First-principles data

Hf₀.₂₅Zr₀.₇₅O₂ (Pca2₁) doped with Ti at 3.12% of the cation sublattice, stress-free, one quasi-random Zr24Hf7TiO64 cell
functional: r²SCAN+rVV10
Z*(Ti), mean: 5.25 e
Z*(Zr), mean: 5.37 e
Z*(Hf), mean: 5.28 e
Z*(O), mean: -2.67 e